DFT results

Crystal & Symmetry & System & Method & Remark & Result \\
\hline
Al$_3$Cu$_2$(001) surface & Immm & t$_{film}$ = 13.9 Å & DFT-LDA & doubtful: it includes the strain energy of another functional's geometry & surface energy 1.06 J/m² \\
Y$_3$SbAs$_2$ & Immm & - & r²SCAN & - & DOS near E$_F$ (about ±0.4 eV) 0.108 states/eV per atom \\
cubic Li$_2$S(110) surface & - & t$_{film}$ = 4.0 Å & GGA-PBE & - & E$_{vac}$ − E$_{CBM}$ 1.80 eV \\
MoTaS$_2$Se$_2$ & P3m1 & neutral S-site vacancy (next to 3 Ta), supercell of 24 atoms & PBE+D3(BJ) & doubtful & DOS near E$_F$ (about ±0.4 eV) 0.330 states/eV per atom \\
SnSi$_5$Ge$_6$ & Cm & neutral Si-site vacancy (site 2 of 5), supercell of 36 atoms & GGA-PBEsol & - & calculated occupied-unoccupied gap 0.000 eV \\
ordered W$_{0.75}$Mo$_{0.25}$Ge$_{0.25}$Si$_{1.75}$ & Amm2 & Ti dopant on a W site (next to 10 Si), substitution level 1/6 & GGA-PBEsol & - & DOS near E$_F$ (about ±0.4 eV) 0.227 states/eV per atom \\
Fe2Co3Ni3 & Pmmm & - & PET-OMat-S (machine-learned potential) & - & ΔH$_f$ -0.05 eV per atom \\
NiRuGe$_2$(100) surface & P2$_1$ & t$_{film}$ = 4.8 Å & MACE-MPA-0 (machine-learned potential) & - & surface energy 1.21 J/m² \\
SnGeO4 & Cmmm & - & HSE06@PBE & - & calculated direct band gap 2.776 eV \\
ZrS2 & P21/c & - & PBE0@PBE & - & calculated direct band gap 2.583 eV \\
Zn6Se2STe3 & P31m & - & GGA-PBE & - & ΔH$_f$ -0.56 eV per atom \\
Ni$_3$CoB$_2$ & Fmm2 & - & WC & - & net magnetic moment μ 0.12 Bohr magnetons per atom \\
ordered GaTe$_{0.5}$Se$_{0.5}$ & Cm & two-dimensional crystal, 1-layer & PBE0@PBE & doubtful & E$_{vac}$ − E$_{VBM}$ 6.07 eV \\
VTiHf$_2$O$_8$ & P$\bar{1}$ & - & GGA-PBEsol & - & ΔH$_f$ -3.14 eV per atom \\
rock-salt MgS(110) surface & - & t$_{film}$ = 7.3 Å & r2SCAN+D3(BJ) & - & calculated direct band gap 2.390 eV \\
ordered In$_{0.6}$Ga$_{0.2}$Al$_{0.2}$P(11$\bar{2}$0) surface & R3m & t$_{film}$ = 6.1 Å & GGA-PBEsol & - & surface energy 0.78 J/m² \\
KZnBi & P4/nmm & (100) surface, 9.4 Å film & GGA-PBEsol & - & calculated band gap 0.00 eV \\
Nb2CO & P-62m & Hf substituting for Nb (next to 3 C and 3 O), 5.56% Hf & DFT-LDA & - & DOS near E$_F$ (about ±0.4 eV) 0.170 states/eV per atom \\
PbAgY(10$\bar{1}$0) surface & P$\bar{6}$2m & t$_{film}$ = 19.6 Å & GGA-PBE & - & work function Φ 3.12 eV \\
rutile GeO2 & P42/mnm & (110) surface, 9.4 Å film & GGA-PBEsol & - & surface energy 1.16 J/m² \\
Hg$_3$O$_2$Cl$_2$(001) surface & P2$_1$/c & t$_{film}$ = 6.4 Å & PBE+D4 & doubtful: the cells may differ in a second way, such as a distortion that only some of them made, so their differences needn't come from the stated change & E$_{vac}$ − E$_{CBM}$ 4.36 eV \\
ordered AlAs$_{0.25}$Sb$_{0.75}$ & P$\bar{4}$3m & - & PBE+D3(BJ) & - & effective mass of electrons 0.17 m0 \\
InTiZrN & P$\bar{6}$m2 & - & SevenNet-0 (machine-learned potential) & - & Voigt–Reuss–Hill shear modulus 43.42 GPa; Young's modulus E in the Hill approximation 118.2 GPa; elastic constant C$_{11}$ 198.7 GPa; elastic constant C$_{12}$ 113.0 GPa; elastic constant C$_{13}$ 112.7 GPa; elastic constant C$_{33}$ 197.5 GPa \\
ordered Sn$_{0.5}$Si$_{0.5}$O$_2$(100) surface & Pmn2$_1$ & t$_{film}$ = 7.4 Å & GGA-PBE & - & calculated direct band gap 0.407 eV \\